Computed values

According to LAK, Sc2Ru12P7 (space group P-6) (r2SCAN structure) has an a-axis ρ₀λ figure of merit in the constant-mean-free-path approximation of 51.2 ×10⁻¹⁶ Ω m², a resistivity–mean free path product for transport along c, constant-λ approximation of 14.3 ×10⁻¹⁶ Ω m² and a resistivity × mean free path (constant MFP, based on direction-averaged conductivity) of 27.6 ×10⁻¹⁶ Ω m².